[PBEsol+D3(BJ)] CeTeCl(100) (No. 129), t_film = 6.6 Å: theoretical band gap E_g = 0.0 eV
[PBEsol] Cd6Te3S2Se (No. 8): atomic volume = 30 A^3/atom
[PBEsol] CsAuO (I4/mmm): ΔE_f = -0.9 eV/atom
[MACE-MPA-0 (machine-learned potential)] TiNbCo4Al2 (No. 115), neutral Va_Nb defect, 32-site supercell, all Δμ = 0 relative to the elemental phases: formation enthalpy = 1.5 eV